Computed values

Task: estimate the r²SCAN+D3(BJ) result for a vanadium atom occupying a molybdenum lattice site in 2H-MoSe₂ in P6₃/mmc, hexagonal (25% V doping).
Answer: net magnetic moment of the simulation cell (spin only) 0.992 μ_B and maximum local spin moment 1.090 μ_B

Task: estimate the BEEF-vdW result for a silver atom occupying a molybdenum lattice site in 2H-MoTe₂ in P6₃/mmc, hexagonal (1/8 substitution) (remark: doubtful: the moment doesn't fit the electron count, so bands are partly filled on this k-mesh).
Answer: net magnetic moment of the simulation cell (spin only) 1.194 μ_B and maximum local spin moment 0.725 μ_B